At the r2SCAN+rVV10//rev-vdW-DF2 level, the reaction Ru(CH2CHCHCH2)(PhEt)(g) + 4 CH3CH2OH(g) → Ru(s) + 4 CH3CHO(g) + 6 C2H4(g) (PhEt: ethylbenzene) (remark: this method missed its lab check, putting depositions too far uphill) shows an electronic reaction energy of 5.20 eV, a reaction free energy with each gas at 1 bar (200 °C) of 0.39 eV, a reaction free energy with each gas at 1 bar (300 °C) of -0.47 eV and a reaction free energy with each gas at 1 bar (400 °C) of -1.33 eV.
According to rev-vdW-DF2, the reaction WF6(g) + 3/2 N2H4(g) → W(s) + 3/2 N2(g) + 6 HF(g) (remark: this method missed its lab check, putting depositions too far uphill) has an electronic reaction energy of 2.44 eV, a reaction free energy with each gas at 1 bar (200 °C) of -1.27 eV, a reaction free energy with each gas at 1 bar (300 °C) of -1.97 eV and a reaction free energy with each gas at 1 bar (400 °C) of -2.67 eV.